Simulation summary

S substituting for Si at the coincidence interface of tetragonal WSi2(110) with Ta-terminated WC-type TaN(0001) (substituting on the most open Si site, one solute atom per 0.71 nm², matched at 4:9 surface cells, rotated by 0.2°, TaN strained by 3.1% and 2.3%) was studied in r2SCAN (remark: not checked against measurements; an idealized interface, with no sites tried inside the TaN), where its segregation energy relative to a substitutional site in bulk WSi<sub>2</sub> (negative = favorable segregation) equals -0.52 eV.

an Si-site P substitution at the coincidence interface joining tetragonal WSi<sub>2</sub>(110) to Si-terminated 3C-SiC(111) (A = 0.71 nm² per solute, coincidence lattice of 4:9 surface meshes, azimuthal rotation 0.2°, SiC strained by -1.7% and -2.5%) was studied in PBEsol (remark: not checked against measurements; an idealized interface, with no sites tried inside the SiC), where its lowest segregation energy, referenced to a substitutional site in bulk WSi<sub>2</sub> (negative values favour segregation) equals -0.99 eV.

Within PBEsol, WSi<sub>2</sub> (C11b), (114)[1-10] symmetric tilt GB, Co on W site (solute coverage of one atom per 0.82 nm²) (remark: not checked against measurements) is found to have a lowest segregation energy, referenced to a substitutional site in bulk WSi<sub>2</sub> (negative values favour segregation) of -1.82 eV.

substitutional Al on Si sites at the WSi<sub>2</sub>(110)/TiN(111) interface (tetragonal WSi<sub>2</sub>, Ti-terminated TiN) (substituting at the most open Si lattice site, areal density one solute per 0.71 nm², 4:9 cell matching, rotation angle 0.2°, TiN in-plane strains of 1.2% and 0.4%) was studied in r2SCAN (remark: not checked against measurements; an idealized interface, with no sites tried inside the TiN), where its segregation energy relative to a substitutional site in bulk WSi<sub>2</sub> (negative = favorable segregation) equals 0.14 eV.